gaseous BeF2 (name: beryllium difluoride) was studied in binary-encounter-Bethe (BEB) theory on G0W0 levels//ωB97X-D3(BJ) (remark: not checked against measurements), where its electron-impact total ionization cross section (TICS) at 20 eV equals 0.526 Å², its electron-impact total ionization cross section (TICS) at 30 eV equals 1.72 Å², its electron-impact total ionization cross section (TICS) at 50 eV equals 2.99 Å², its electron-impact total ionization cross section (TICS) at 70 eV equals 3.53 Å², its electron-impact total ionization cross section (TICS) at 100 eV equals 3.78 Å² and its electron-impact total ionization cross section (TICS) at 200 eV equals 3.47 Å².